Simulation summary

crystal	system	method	remark	calculated band-gap energy (counting any defect levels) [eV]
o-Hf0.5Zr0.5O2 (Pca2_1) anion-doped with Se on 1.56% of the anion sublattice	stress-free, one quasi-random Hf16Zr16O63Se cell	LDA	not checked against measurements	2.95